Calculated properties

Task: estimate the binary-encounter-Bethe (BEB) theory on G0W0 levels//ωB97X-D3(BJ) result for gaseous LaS (name: lanthanum monosulfide) (remark: not checked against measurements).
Answer: maximum total ionisation cross section by electron impact 13.4 Å² and peak position of the electron-impact ionization cross section 46 eV